Computed values

With r2SCAN+rVV10, we obtain for an isolated slab with 6 metal-atom layers built from bulk ferroelectric Pca21 Hf₀.₅Zr₀.₅O₂ in the (001) orientation (c as the polar axis, Hf layers alternating with Zr layers, 26 Å² surface cell with 1 H₂O added to each side and 1 H⁺ removed from the positive side and placed on the negative side) (remark: not checked against measurements) an avg. bond length (cation layer no. 1 from the +P surface) of 2.085 angstrom, an avg. bond length (cation layer no. 2 from the +P surface) of 2.143 angstrom, an avg. bond length (cation layer no. 3 from the +P surface) of 2.140 angstrom, an avg. bond length (cation layer no. 4 from the +P surface) of 2.140 angstrom, an avg. bond length (cation layer no. 5 from the +P surface) of 2.141 angstrom and an avg. bond length (cation layer no. 6 from the +P surface) of 2.120 angstrom.
Calculations on a vacuum-separated HfO₂ (100) slab containing 6 cation layers and constructed from the monoclinic structure (space group P21/c) (after adsorption of 2 H₂O per 27 Å² on each of the two surfaces) with r2SCAN+rVV10 (remark: not checked against measurements) yield an average bond length in cation layer 1 from the surface (averaged over both surfaces) of 2.131 angstrom, an average bond length in cation layer 2 from the surface (averaged over both surfaces) of 2.125 angstrom and an average bond length in cation layer 3 from the surface (averaged over both surfaces) of 2.125 angstrom.